Task: estimate the r2SCAN meta-GGA result for tetragonal Pt-Zn compound Pt3Zn [P4/mmm].
Answer: phonon resistivity ρ_ph perpendicular to c at T = 300 K 8.139 uOhm cm, c-axis resistivity due to electron-phonon scattering at 300 K 16.87 uOhm cm, electron-phonon interaction constant lambda 0.428 and 300 K electron mean free path 9.454 nm

Task: estimate the r2SCAN meta-GGA result for rhombohedral Ta6CN5 [R32].
Answer: phonon resistivity ρ_ph perpendicular to c at T = 300 K 21.76 uOhm cm, c-axis resistivity due to electron-phonon scattering at 300 K 69.38 uOhm cm, electron-phonon interaction constant lambda 0.281 and 300 K electron mean free path 6.225 nm

Q: What does r2SCAN meta-GGA give for tetragonal Ti-Mo-Cu compound Ti3Mo2Cu [P4/mmm]?
A: The phonon resistivity ρ_ph perpendicular to c at T = 300 K is 33.66 uOhm cm, the c-axis resistivity due to electron-phonon scattering at 300 K is 67.83 uOhm cm, the electron-phonon interaction constant lambda is 0.961 and the 300 K electron mean free path is 2.294 nm.

Task: estimate the r2SCAN meta-GGA result for trigonal tantalum titanium nitride (TaTiN2) [P321].
Answer: phonon resistivity ρ_ph perpendicular to c at T = 300 K 46.92 uOhm cm, c-axis resistivity due to electron-phonon scattering at 300 K 45.39 uOhm cm, electron-phonon interaction constant lambda 0.422 and 300 K electron mean free path 5.244 nm

Task: estimate the GGA-PBEsol result for tetragonal Ti-Ni-Al compound TiNi4Al5 [P4/mmm] (lattice parameters set to CoNi4Al5 values).
Answer: phonon resistivity ρ_ph perpendicular to c at T = 300 K 9.437 uOhm cm, c-axis resistivity due to electron-phonon scattering at 300 K 20.22 uOhm cm, electron-phonon interaction constant lambda 0.264 and 300 K electron mean free path 11.37 nm

Q: What does r2SCAN meta-GGA give for Y2GaSi2 [P4/mbm]?
A: The phonon resistivity ρ_ph perpendicular to c at T = 300 K is 32.46 uOhm cm, the c-axis resistivity due to electron-phonon scattering at 300 K is 31.24 uOhm cm, the electron-phonon interaction constant lambda is 0.412 and the 300 K electron mean free path is 6.636 nm.

Task: estimate the r2SCAN meta-GGA result for hexagonal ZrTaCN [P63mc] (lattice parameters set to TaNbCN values).
Answer: phonon resistivity ρ_ph perpendicular to c at T = 300 K 19.65 uOhm cm, c-axis resistivity due to electron-phonon scattering at 300 K 60.37 uOhm cm, electron-phonon interaction constant lambda 0.428 and 300 K electron mean free path 7.420 nm

Q: What does r2SCAN meta-GGA give for hexagonal niobium tungsten molybdenum carbide (NbW4MoC6) [P-6m2]?
A: The phonon resistivity ρ_ph perpendicular to c at T = 300 K is 15.51 uOhm cm, the electron-phonon interaction constant lambda is 0.302 and the 300 K electron mean free path is 10.85 nm.

Task: estimate the r2SCAN meta-GGA result for tetragonal Au-Pd compound Au6Pd [P4/mmm].
Answer: phonon resistivity ρ_ph perpendicular to c at T = 300 K 3.778 uOhm cm, c-axis resistivity due to electron-phonon scattering at 300 K 4.529 uOhm cm, electron-phonon interaction constant lambda 0.141 and 300 K electron mean free path 34.85 nm

Q: What does r2SCAN meta-GGA give for tetragonal calcium palladium germanide (CaPd3Ge) [P4mm]?
A: The phonon resistivity ρ_ph perpendicular to c at T = 300 K is 11.13 uOhm cm, the c-axis resistivity due to electron-phonon scattering at 300 K is 7.562 uOhm cm, the electron-phonon interaction constant lambda is 0.173 and the 300 K electron mean free path is 22.92 nm.

Q: What does r2SCAN meta-GGA give for hexagonal Mg-Ni-Ga compound MgNi2Ga [P63/mmc]?
A: The phonon resistivity ρ_ph perpendicular to c at T = 300 K is 9.265 uOhm cm, the c-axis resistivity due to electron-phonon scattering at 300 K is 16.81 uOhm cm, the electron-phonon interaction constant lambda is 0.324 and the 300 K electron mean free path is 9.450 nm.

Q: What does GGA-PBEsol give for tetragonal Si2Sn [P4/nmm]?
A: The phonon resistivity ρ_ph perpendicular to c at T = 300 K is 10.56 uOhm cm, the c-axis resistivity due to electron-phonon scattering at 300 K is 791.7 uOhm cm, the electron-phonon interaction constant lambda is 0.628 and the 300 K electron mean free path is 10.71 nm.

Q: What does r2SCAN meta-GGA give for tetragonal yttrium hafnium niobium silicide (Y2HfNbSi2) [P-4m2]?
A: The phonon resistivity ρ_ph perpendicular to c at T = 300 K is 46.21 uOhm cm, the c-axis resistivity due to electron-phonon scattering at 300 K is 123.0 uOhm cm, the electron-phonon interaction constant lambda is 0.308 and the 300 K electron mean free path is 4.643 nm.

Q: What does r2SCAN meta-GGA give for Hf2CB [P4/nmm]?
A: The phonon resistivity ρ_ph perpendicular to c at T = 300 K is 9.332 uOhm cm, the c-axis resistivity due to electron-phonon scattering at 300 K is 16.45 uOhm cm, the electron-phonon interaction constant lambda is 0.322 and the 300 K electron mean free path is 11.46 nm.

Task: estimate the GGA-PBEsol result for PdCd [P4/mmm].
Answer: phonon resistivity ρ_ph perpendicular to c at T = 300 K 4.159 uOhm cm, c-axis resistivity due to electron-phonon scattering at 300 K 2.113 uOhm cm, electron-phonon interaction constant lambda 0.129 and 300 K electron mean free path 39.11 nm

Q: What does r2SCAN meta-GGA give for Mo2BGa [P63/mmc]?
A: The phonon resistivity ρ_ph perpendicular to c at T = 300 K is 17.71 uOhm cm, the c-axis resistivity due to electron-phonon scattering at 300 K is 30.22 uOhm cm, the electron-phonon interaction constant lambda is 0.320 and the 300 K electron mean free path is 7.520 nm.

Q: What does r2SCAN meta-GGA give for tetragonal zirconium palladium silicide (Zr2PdSi2) [P4/mbm]?
A: The phonon resistivity ρ_ph perpendicular to c at T = 300 K is 51.78 uOhm cm, the c-axis resistivity due to electron-phonon scattering at 300 K is 76.34 uOhm cm, the electron-phonon interaction constant lambda is 0.405 and the 300 K electron mean free path is 5.814 nm.

Q: What does r2SCAN meta-GGA give for tetragonal Sc-Rh-Ni compound Sc3RhNi2 [P4/mmm]?
A: The phonon resistivity ρ_ph perpendicular to c at T = 300 K is 10.77 uOhm cm, the c-axis resistivity due to electron-phonon scattering at 300 K is 7.160 uOhm cm, the electron-phonon interaction constant lambda is 0.210 and the 300 K electron mean free path is 11.67 nm.

Task: estimate the r2SCAN meta-GGA result for Y4Ga2Al [R-3m] (on the lattice of Ca4Ga2Al) (remark: doubtful).
Answer: phonon resistivity ρ_ph perpendicular to c at T = 300 K 243.7 uOhm cm, c-axis resistivity due to electron-phonon scattering at 300 K 231.8 uOhm cm, electron-phonon interaction constant lambda 0.939 and 300 K electron mean free path 1.309 nm

Q: What does GGA-PBEsol give for tetragonal Hf-Zr-In-Al compound HfZrInAl [P4mm] (lattice parameters set to HfTiInAl values)?
A: The phonon resistivity ρ_ph perpendicular to c at T = 300 K is 13.58 uOhm cm, the c-axis resistivity due to electron-phonon scattering at 300 K is 54.88 uOhm cm, the electron-phonon interaction constant lambda is 0.401 and the 300 K electron mean free path is 6.514 nm.

Q: What does GGA-PBEsol give for Hf2NiAl3 [R-3m]?
A: The phonon resistivity ρ_ph perpendicular to c at T = 300 K is 44.44 uOhm cm, the c-axis resistivity due to electron-phonon scattering at 300 K is 25.90 uOhm cm, the electron-phonon interaction constant lambda is 0.361 and the 300 K electron mean free path is 4.412 nm.

Task: estimate the r2SCAN meta-GGA result for tetragonal tungsten vanadium silicide (WVSi4) [P4/nmm].
Answer: phonon resistivity ρ_ph perpendicular to c at T = 300 K 14.36 uOhm cm, c-axis resistivity due to electron-phonon scattering at 300 K 42.27 uOhm cm, electron-phonon interaction constant lambda 0.194 and 300 K electron mean free path 12.89 nm

Q: What does r2SCAN meta-GGA give for trigonal lanthanum scandium sulfide (LaSc2S3) [P-3m1]?
A: The phonon resistivity ρ_ph perpendicular to c at T = 300 K is 29.16 uOhm cm, the c-axis resistivity due to electron-phonon scattering at 300 K is 26.66 uOhm cm, the electron-phonon interaction constant lambda is 0.565 and the 300 K electron mean free path is 4.413 nm.

Q: What does r2SCAN meta-GGA give for trigonal Ti-Hf-Au compound TiHfAu [P-3m1] (remark: doubtful)?
A: The phonon resistivity ρ_ph perpendicular to c at T = 300 K is 111.8 uOhm cm, the c-axis resistivity due to electron-phonon scattering at 300 K is 119.5 uOhm cm, the electron-phonon interaction constant lambda is 1.188 and the 300 K electron mean free path is 1.336 nm.